We ran r2SCAN on C1 Ge2 Si1 in P3m1 (under 12 GPa pressure) and found that its lattice parameter a is 3.546 Å, its c is 11.72 Å, its D<sub>calc</sub> is 4.821 g/cm3, its average nearest-neighbor distance ⟨d<sub>NN</sub>⟩ is 2.071 Å, its smallest first-neighbour distance of germanium is 1.914 Å and its longest Ge–X distance (X = first-shell neighbor) is 2.330 Å. When Cd5SeTe4 in I4/mmm (+1% uniaxial strain along [110]) is calculated with PBEsol, the lattice parameter a is 4.209 Å, the c is 29.68 Å, the D<sub>calc</sub> is 7.271 g/cm3, the average nearest-neighbor distance ⟨d<sub>NN</sub>⟩ is 2.896 Å, the smallest first-neighbour distance of cadmium is 2.794 Å and the longest Cd–X distance (X = first-shell neighbor) is 3.084 Å. When Sc4Ir7Co in C2/m (+2.4% uniaxial strain along [001]) is calculated with PBEsol, the lattice parameter a is 8.772 Å, the cell length b is 5.143 Å, the c is 9.190 Å, the D<sub>calc</sub> is 13.62 g/cm3, the average nearest-neighbor distance ⟨d<sub>NN</sub>⟩ is 2.657 Å and the smallest first-neighbour distance of scandium is 2.926 Å. We ran PBEsol on CoAg in R-3m (+0.75% uniaxial strain along [0001]) and found that its lattice parameter a is 2.666 Å, its c is 13.42 Å, its D<sub>calc</sub> is 10.06 g/cm3, its average nearest-neighbor distance ⟨d<sub>NN</sub>⟩ is 2.666 Å, its smallest first-neighbour distance of silver is 2.666 Å and its longest Ag–X distance (X = first-shell neighbor) is 2.715 Å. We ran PBE on PdPtCo2O4 in P2/m and found that its lattice parameter a is 4.957 Å, its cell length b is 2.852 Å, its c is 6.185 Å, its D<sub>calc</sub> is 9.527 g/cm3, its average nearest-neighbor distance ⟨d<sub>NN</sub>⟩ is 1.936 Å and its angle β between the conventional lattice vectors a and c is 105.5 degrees. We ran PBE on Cr1 Hf2 N4 Ti1 in P2/m ((100) biaxial strain, ε = +1.5%) and found that its lattice parameter a is 5.215 Å, its cell length b is 3.187 Å, its c is 5.479 Å, its D<sub>calc</sub> is 9.993 g/cm3, its average nearest-neighbor distance ⟨d<sub>NN</sub>⟩ is 2.188 Å and its smallest first-neighbour distance of hafnium is 2.216 Å. We ran PBEsol on As1 Ca1 Cd1 I1 in Pmm2 (ε_[001] = +2%, uniaxial) and found that its lattice parameter a is 4.573 Å, its cell length b is 4.814 Å, its c is 6.794 Å, its D<sub>calc</sub> is 3.934 g/cm3, its average nearest-neighbor distance ⟨d<sub>NN</sub>⟩ is 2.746 Å and its smallest first-neighbour distance of cadmium is 2.539 Å. We ran PBE+D3(BJ) on Hf1 Pt1 Se4 in P2/m ((100) biaxial strain, ε = -1%) and found that its lattice parameter a is 5.946 Å, its cell length b is 3.703 Å, its c is 6.040 Å, its D<sub>calc</sub> is 8.615 g/cm3, its average nearest-neighbor distance ⟨d<sub>NN</sub>⟩ is 2.572 Å and its smallest first-neighbour distance of selenium is 2.541 Å. When Al1 Cu6 Ir1 in R-3m ((0001) biaxial strain, ε = -2%) is calculated with r2SCAN, the lattice parameter a is 4.010 Å, the c is 20.54 Å, the D<sub>calc</sub> is 10.45 g/cm3, the average nearest-neighbor distance ⟨d<sub>NN</sub>⟩ is 2.452 Å, the smallest first-neighbour distance of iridium is 2.499 Å and the longest Ir–X distance (X = first-shell neighbor) is 2.863 Å. When Cl3 Cs2 Na1 in P-3m1 is calculated with PBEsol, the lattice parameter a is 4.513 Å, the c is 11.51 Å, the D<sub>calc</sub> is 3.231 g/cm3 and the average nearest-neighbor distance ⟨d<sub>NN</sub>⟩ is 3.179 Å. When Au1 In1 O1 in P-42m is calculated with PBEsol (remark: doubtful), the lattice parameter a is 5.008 Å, the c is 9.402 Å, the average nearest-neighbor distance ⟨d<sub>NN</sub>⟩ is 2.089 Å and the smallest first-neighbour distance of oxygen is 2.010 Å. We ran PBEsol on Al1 In3 N3 P1 in Pm and found that its lattice parameter a is 5.754 Å, its cell length b is 3.536 Å, its c is 6.349 Å, its D<sub>calc</sub> is 5.713 g/cm3, its average nearest-neighbor distance ⟨d<sub>NN</sub>⟩ is 2.097 Å and its angle β between the conventional lattice vectors a and c is 90.63 degrees. We ran PBEsol on Al3 Ga1 N4 in P-4m2 (under 20 GPa pressure) and found that its lattice parameter a is 3.034 Å, its c is 8.539 Å, its D<sub>calc</sub> is 4.365 g/cm3, its average nearest-neighbor distance ⟨d<sub>NN</sub>⟩ is 1.848 Å, its smallest first-neighbour distance of nitrogen is 1.840 Å and its longest N–X distance (X = first-shell neighbor) is 1.890 Å. We ran PBEsol on Ca3 F3 P1 in Pm-3m and found that its lattice parameter a is 5.228 Å, its D<sub>calc</sub> is 2.419 g/cm3 and its average nearest-neighbor distance ⟨d<sub>NN</sub>⟩ is 2.614 Å. We ran PBEsol on Cu2 Ga1 Mn1 Se4 in I-4 (ε_[001] = +0.5%, uniaxial) and found that its lattice parameter a is 5.511 Å, its c is 11.24 Å, its D<sub>calc</sub> is 5.521 g/cm3, its average nearest-neighbor distance ⟨d<sub>NN</sub>⟩ is 2.390 Å, its smallest first-neighbour distance of gallium is 2.429 Å and its longest Ga–X distance (X = first-shell neighbor) is 2.429 Å. We ran PBEsol on Al1 B1 P2 in P-4m2 and found that its lattice parameter a is 3.472 Å, its c is 5.221 Å, its D<sub>calc</sub> is 2.631 g/cm3, its average nearest-neighbor distance ⟨d<sub>NN</sub>⟩ is 2.112 Å, its smallest first-neighbour distance of aluminum is 2.315 Å and its longest Al–X distance (X = first-shell neighbor) is 2.315 Å. We ran PBE on S4 Se1 Zn5 in R3m and found that its lattice parameter a is 3.890 Å, its c is 47.74 Å, its D<sub>calc</sub> is 4.254 g/cm3, its average nearest-neighbor distance ⟨d<sub>NN</sub>⟩ is 2.367 Å, its smallest first-neighbour distance of zinc is 2.349 Å and its longest Zn–X distance (X = first-shell neighbor) is 2.483 Å. When a freestanding sheet of O4 S1 Sn1 is calculated with PBEsol, the lattice parameter a is 5.392 Å, the cell length b is 7.658 Å, the average nearest-neighbor distance ⟨d<sub>NN</sub>⟩ is 1.602 Å, the out-of-plane distance between the outermost atoms is 4.846 Å, the smallest first-neighbour distance of tin is 2.175 Å and the longest Sn–X distance (X = first-shell neighbor) is 2.185 Å. We ran PBEsol on a sheet of In2SeS (+4% uniaxial strain in its plane, at right angles to a shortest lattice vector) and found that its lattice parameter a is 3.882 Å, its cell length b is 7.054 Å, its average nearest-neighbor distance ⟨d<sub>NN</sub>⟩ is 2.564 Å, its out-of-plane distance between the outermost atoms is 5.343 Å, its smallest first-neighbour distance of selenium is 2.637 Å and its longest Se–X distance (X = first-shell neighbor) is 2.665 Å. We ran PBE on Cr1 Sb2 W1 in P-3m1 and found that its lattice parameter a is 4.034 Å, its c is 5.950 Å, its D<sub>calc</sub> is 9.491 g/cm3 and its average nearest-neighbor distance ⟨d<sub>NN</sub>⟩ is 2.753 Å. We ran PBEsol on In3AlP2As2 in Cm (+1.5% biaxial strain in the (100) plane) and found that its lattice parameter a is 13.63 Å, its cell length b is 4.209 Å, its c is 7.305 Å, its D<sub>calc</sub> is 4.698 g/cm3, its average nearest-neighbor distance ⟨d<sub>NN</sub>⟩ is 2.502 Å and its smallest first-neighbour distance of indium is 2.554 Å. We ran r2SCAN on Sn5Ge4Si in Cm and found that its lattice parameter a is 14.27 Å, its cell length b is 4.306 Å, its c is 10.54 Å, its D<sub>calc</sub> is 5.360 g/cm3, its average nearest-neighbor distance ⟨d<sub>NN</sub>⟩ is 2.547 Å and its angle β between the conventional lattice vectors a and c is 119.2 degrees. When a freestanding sheet of In2 Te3 is calculated with PBEsol, the lattice parameter a is 4.185 Å, the average nearest-neighbor distance ⟨d<sub>NN</sub>⟩ is 2.912 Å and the out-of-plane distance between the outermost atoms is 7.010 Å. We ran LDA on Ga2 Nb1 Ti1 in Pmmm and found that its lattice parameter a is 2.788 Å, its cell length b is 3.921 Å, its c is 5.543 Å, its D<sub>calc</sub> is 7.680 g/cm3, its average nearest-neighbor distance ⟨d<sub>NN</sub>⟩ is 2.738 Å and its smallest first-neighbour distance of gallium is 2.710 Å.